We ran r2SCAN meta-GGA on the (110) surface of chalcopyrite AgInS2 (I-42d) (4.2 Å film) and found that its IP is 6.34 eV.
When V(Ti)^{0} in hexagonal Ti2BSn (#194) (32-atom supercell) is calculated with DFT (PBEsol), the average outward displacement of the defect's nearest neighbors is -0.107 angstrom and the maximum displacement of a host atom from its unrelaxed position is 0.107 angstrom.
We ran r²SCAN+D3(BJ)-ATM on the (010) surface of LaTaO4 (P2/c) (17.0 Å film) and found that its IP is 7.04 eV.
When the (001) facet of orthorhombic Ta3N5 (tritantalum pentanitride) (#63) (film thickness 20.7 Å) is calculated with PET-OMat-S (machine-learned potential), the surface energy γ is 1.64 J/m².
When the (001) facet of orthorhombic Bi2Ca (#63) (film thickness 9.1 Å) is calculated with DFT (PBEsol) (remark: doubtful), the electronic DOS in a window of about ±0.2 eV centered on the Fermi energy is 0.466 states/eV per atom.
When the (100) surface of TiMoN (I-4m2) (6.4 Å film) is calculated with PET-MAD-S 1.6 (machine-learned potential), the surface energy γ is 2.23 J/m².
When monoclinic NbTaScYO8 (#3) is calculated with WC (remark: doubtful: it includes the strain energy of another functional's geometry), the formation energy from the elements is -3.24 eV per atom.
When tetragonal ordered Al0.75Ga0.25Te (#121) is calculated with r2SCAN meta-GGA, the mean atomic volume is 28.5 Å^3/atom.
We ran DFT (PBEsol) on Sc(Ti) (next to 4 Mo, 6 Si and 2 Ti) in orthorhombic ordered TiW0.5Mo0.5Si2 (#25) (substitution level 1/8) and found that its substitution energy is 0.55 eV.
When trigonal ordered Sc3Ga0.5Al1.5BN6 (#157) is calculated with DFT (PBE) (remark: doubtful: it includes the strain energy of another functional's geometry), the formation energy from the elements is -1.19 eV per atom.
When the (010) facet of orthorhombic PtTiSi2 (#26) (film thickness 4.7 Å) is calculated with DFT (PBE), the average nearest-neighbour interatomic distance is 2.463 angstrom, the extent of the slab's atomic coordinates along the surface normal is 3.786 angstrom and the shortest interatomic distance is 2.361 angstrom.
When Ga substituting for Zn in ZnSn3O4 (I4mm) (1 in 4) is calculated with r²SCAN+D3(BJ), the M_tot per cell is 1 μB and the maximum local spin moment is 0.116 μB.